Q: What does ωB97M-V/SMD//B3LYP-D4 with no outer waters give for the monocation [Pb(OH)(H₂O)₄]⁺ in water solution (roughly square pyramidal, singlet)?
A: The Wiberg bond order of the Pb–hydroxide bond is 0.60, the lowest Pb–OH2 Wiberg bond index is 0.14 and the largest Pb–water Wiberg bond order is 0.20.